bare Cu(111), bis(ethylcyclopentadienyl)ruthenium adsorbed on a full inhibitor layer of 1,2-ethanedithiol (bound by ethanedithiol → C2H5S2* + ½ H2; 6.1 per nm²), 1.48 nm² cell; transition-state theory on rev-vdW-DF2//r2SCAN+rVV10 (remark: not checked against measurements; with estimated vibrations); log10 of the rate constant of molecular desorption in s⁻¹ (150 °C) 11.9
Si$_{0.5}$Ge$_{0.5}$(100) surface in which each Si–Ge dimer has OH on Si and H on Ge, with the OH alternating between the two sides of the row, reaction Ge-H* + Hf(NMe2)4 → Ge-Hf(NMe2)3* + HNMe2 (Hf(NMe2)4 = tetrakis(dimethylamido)hafnium), 1.22 nm² cell, gas at 10 Pa; transition-state theory on ωB97M-V//r2SCAN+rVV10 (remark: r2SCAN+rVV10 missed its lab check on sticking probabilities; one random arrangement of the alloy; with estimated vibrations); log10 of the rate constant of the reaction from the adsorbed state in s⁻¹ (250 °C) 4.6
W(110) (clean surface), tricarbonyl(cycloheptatriene)molybdenum adsorbed on a full inhibitor layer of aniline (bound by aniline → C6H6N* + ½ H2; 2.7 per nm²), less one molecule per cell,, 1.48 nm² cell; transition-state theory on optB88-vdW//r2SCAN+rVV10 (remark: not checked against measurements; with estimated vibrations); Arrhenius activation energy of molecular desorption (250 °C) 1.39 eV; log10 of the rate constant of molecular desorption in s⁻¹ (150 °C) 5.1; log10 of the rate constant of molecular desorption in s⁻¹ (250 °C) 8.3; log10 of the rate constant of molecular desorption in s⁻¹ (350 °C) 10.4
bare TiN(100) surface, trimethylgallium adsorbed on a full inhibitor layer of butanethiol (bound by BuSH → C4H9S* + ½ H2; 5.6 per nm²), 1.78 nm² cell, gas at 10 Pa; transition-state theory on optB88-vdW//r2SCAN+rVV10 (remark: not checked against measurements; its electronic state is in doubt; the reference layer relaxed to a lower form; with estimated vibrations); log10 of the equilibrium fractional coverage by the intact molecule, ignoring reactions (250 °C) -8.3
non-crystalline SiO$_2$ with 4.1 surface OH groups per square nanometer, reaction O-[C5H10F3Si]* + MoCl5 → O-MoCl4* + [C5H10F3Si]Cl at a full inhibitor layer of (dimethylamino)dimethyl(3,3,3-trifluoropropyl)silane (bound by SiMe2(C2H4CF3)(NMe2) + H* → SiC5H10F3* + C2H7N; 2.1 per nm²), less one molecule per cell,, 1.45 nm² cell; r2SCAN+rVV10 (remark: one patch of a glass that a learned potential made; the slab has a lower form); Bader charge of the reacting O atom at the transition state -1.55 e; Bader charge of the reacting Si atom at the transition state 2.93 e; Bader charge of the reacting Mo atom at the transition state 2.15 e; Bader charge of the reacting Cl atom at the transition state -0.55 e
NH$_2$/NH-terminated amorphous Si$_3$N$_4$ (4.3 NH$_2$/nm², 4.3 NH/nm²), reaction [C6H5O]* + Hf(NMe2)4 → NMe2* + [C6H5O]Hf(NMe2)3 (Hf(NMe2)4 = tetrakis(dimethylamido)hafnium) at a full inhibitor layer of phenol (bound by phenol → C6H5O* + H*; 1.7 per nm²), 1.16 nm² cell, gas at 10 Pa; transition-state theory on r2SCAN+rVV10 (remark: not checked against measurements; from a constrained structure, not a true saddle; its edge-sharing tetrahedra may be unusually reactive; one patch of a glass that a learned potential made; the slab has a lower form; with estimated vibrations); log10 of the prefactor of the reaction from the adsorbed state in s⁻¹ (250 °C) 10.5; log10 of the rate constant of the reaction from the adsorbed state in s⁻¹ (250 °C) -7.5
Mo(110) (clean surface), reaction AlCl3 → AlCl2* + Cl* at a full inhibitor layer of butanethiol (bound by BuSH → C4H9S* + ½ H2; 5.9 per nm²), less one molecule per cell,, 1.54 nm² cell, gas at 10 Pa; transition-state theory on optB88-vdW//r2SCAN+rVV10 (remark: not checked against measurements; from a constrained structure, not a true saddle; the top may be a constrained point on the way into the layer; with estimated vibrations); log10 of the rate constant of the reaction from the adsorbed state in s⁻¹ (250 °C) 5.8
(0001)-oriented hexagonal La$_2$O$_3$ with a hydroxyl-terminated surface carrying 10.0 OH sites per nm², reaction C6H6N* + H* → aniline at a full inhibitor layer of aniline (bound by aniline + OH* → C6H6N* + H2O; 3.3 per nm²), 1.20 nm² cell; r2SCAN+rVV10 (remark: this method missed its lab check on layers' densities and losses; other bonds change too; the slab has a lower form; the surface has many forms, and lower ones may exist); reaction energy (to the separated products) 1.44 eV; desorption energy of the gaseous product 1.00 eV